When H2K2Se (C2/c, monoclinic) (on the lattice of K2H2Te) is calculated with MACE-MPA-0 (machine-learned potential), the frequency of the lowest Γ-point optical mode (negative values denote imaginary frequencies) is -140.5 1/cm.

We ran PBEsol on Li4CuNBrCl (Imm2) (-1% biaxial strain in the (010) plane) (remark: doubtful) and found that its static dielectric constant κ is 9.5.

We ran WC on C3Ca3Se (P-6m2, hexagonal) and found that its atomic volume is 18.5 Å^3/atom.

When Co4P4S3Se (R3, rhombohedral) is calculated with PBEsol, the atomic volume is 13.0 Å^3/atom.